Simulation summary

| Crystal | Space group | measured | Functional | Remark | Enthalpy of formation [eV/atom] |
|---|---|---|---|---|---|
| Cd3Se2Te | Imm2 | - | MS2 | doubtful: it includes the strain energy of another functional's geometry | -0.51 |
| Hf3ZrGe4Sb4 | I4mm | - | r2SCAN meta-GGA | - | -0.55 |
| ZnCd2 | Fm-3m | - | RPA@r2SCAN | - | 0.08 |
| LaLuO3 | P3m1 | - | DFT (PBEsol) | - | -3.51 |
| AgSn2Sb | R3m | - | r2SCAN meta-GGA | - | 0.17 |
| TaRu2 | P-6m2 | - | r2SCAN meta-GGA | - | 0.05 |
| BaLiCu2 | R3m | - | HSE06 hybrid DFT | - | 0.01 |
| HfZrN2 | P-3m1 | - | LAK | - | -1.80 |
| MgPd2As | Fm-3m | - | MS2 | - | -0.52 |
| KRb3BrCl3F4 | Amm2 | - | SevenNet-l3i5 (machine-learned potential) | - | -1.86 |
| SrCuSi | P63/mmc | - | HSE06 hybrid DFT | - | -0.32 |
| KYIn2I3Cl3 | P1 | - | r2SCAN+rVV10 | - | -1.67 |
| Sr4ZnAl | P4/mmm | - | r2SCAN meta-GGA | - | -0.12 |
| In5P3AsSb | Cm | - | DFT (PBEsol) | - | -0.16 |
| HfSe2IBr | C2 | - | r2SCAN+D3(BJ) | - | -1.23 |
| TiNbTaN3 | Cm | - | BLYP | doubtful: it includes the strain energy of another functional's geometry | -1.08 |
| Y3ZnGa3Ge2 | P-62m | - | rSCAN | doubtful: it includes the strain energy of another functional's geometry | -0.70 |
| NbVMo | P3m1 | - | RPA@r2SCAN | - | -0.05 |
| Ti2NSb | R3m | - | HSE06 hybrid DFT | - | -1.08 |
| B2 PtAl | - | PtAl (P213): formation enthalpy -47.95 kcal/mol (298 K) | PET-OMAD-S (machine-learned potential) | - | -0.93 |
| Ca2ScTaO6 | I4/m | - | r2SCAN meta-GGA | - | -3.46 |
| Ti3MoRu2 | P4/mmm | - | HSE06 hybrid DFT | doubtful: it includes the strain energy of another functional's geometry | -0.66 |
| Ag4TiS4 | I-42m | - | PET-OMAD-S+D3(BJ) (machine-learned potential) | - | -0.48 |
| CuPd2Sn | Fm-3m | - | BEEF-vdW | - | -0.39 |